DFT results

* orthorhombic CoMoTeO6 in P21212, no. 18: r2SCAN+U+rVV10 net spin moment 0.00 μB/atom
* rhombohedral bismuth indate in R3c, no. 161: r2SCANh net spin moment 0.00 μB/atom
* tetragonal NaAlTe2 in I4/mcm, no. 140: r2SCAN+rVV10 net spin moment 0.00 μB/atom
* orthorhombic LiPd3H4 in Pbam, no. 55: DFT (PBEsol) net spin moment 0.00 μB/atom
* tetragonal Na2Ga2SiP4 in P-421m, no. 113: r2SCAN meta-GGA net spin moment 0.00 μB/atom
* trigonal Ca10Sc2N7 in P-3m1, no. 164: DFT (PBEsol) net spin moment 0.00 μB/atom
* Mg5Al16O3 in I4/mmm: DFT (PBEsol) net spin moment 0.00 μB/atom
* orthorhombic NaPtAlO4 in Imma, no. 74: r2SCAN meta-GGA net spin moment 0.00 μB/atom
* cubic Ba2Sn in Fm-3m, no. 225: r2SCAN+rVV10 net spin moment 0.00 μB/atom
* rhombohedral Pb3Lu2O6 in R-3c, no. 167: r2SCAN meta-GGA net spin moment 0.00 μB/atom
* cubic Al3Si in Pm-3m, no. 221: DFT (PBEsol) net spin moment 0.00 μB/atom
* orthorhombic BaNiP2 in Pmma, no. 51: r2SCAN meta-GGA net spin moment 0.00 μB/atom
* rhombohedral SnGe2N4 in R-3m, no. 166: HSE06+D3 net spin moment 0.00 μB/atom
* cubic Ca3MgO in Pm-3m, no. 221: r2SCAN meta-GGA net spin moment 0.00 μB/atom
* tetragonal Ti6Fe7 in I4/mmm, no. 139: r2SCAN meta-GGA (remark: the magnetic order is undecided) net spin moment 0.28 μB/atom
* tetragonal RbNaMgSb in P4/nmm, no. 129: r2SCAN meta-GGA net spin moment 0.00 μB/atom
* LuTaN2 in P63/mmc: r2SCAN meta-GGA net spin moment 0.00 μB/atom
* NiAs-type scandium monotelluride in P63/mmc, no. 194: r2SCAN+rVV10 net spin moment 0.00 μB/atom
* orthorhombic YCoWO6 in Pna21, no. 33: r2SCAN+rVV10 net spin moment 0.00 μB/atom
* trigonal Cs2CoTeO6 in P-3m1, no. 164: r2SCAN+U (remark: the magnetic order is undecided) net spin moment 0.10 μB/atom
* rhombohedral monocalcium gallate in R-3m, no. 166: HSE06 hybrid DFT net spin moment 0.00 μB/atom
* NaNi2O4 in Imma: r2SCAN+U net spin moment 0.14 μB/atom
* orthorhombic TlAg3In2S6 in C222, no. 21: r2SCAN+rVV10 net spin moment 0.00 μB/atom
* tetragonal Li2GeP2 in I-42d, no. 122: r2SCANh net spin moment 0.00 μB/atom
* monoclinic BeSn(PO4)2 in C2, no. 5: r2SCAN meta-GGA net spin moment 0.00 μB/atom
* monoclinic Y2BC in C2/m, no. 12: vdW-DF3-opt2 net spin moment 0.00 μB/atom
* monoclinic Pr2TaNbO8 in C2, no. 5: HSE06 hybrid DFT (remark: 4f moments left out) net spin moment 0.00 μB/atom
* CdZnTeS in Pca21: HSE06 hybrid DFT net spin moment 0.00 μB/atom
* rhombohedral Lu2TlC in R-3m, no. 166: r2SCAN meta-GGA net spin moment 0.00 μB/atom
* tetragonal Zr2Ir2GeTe in P-4m2, no. 115: DFT (PBEsol) net spin moment 0.00 μB/atom
* monoclinic KAgGaAlO4 in P21, no. 4: r2SCAN+rVV10 net spin moment 0.00 μB/atom
* tetragonal Ti2MoCu in P4/nmm, no. 129: r2SCAN meta-GGA (remark: the magnetic order is undecided) net spin moment 0.10 μB/atom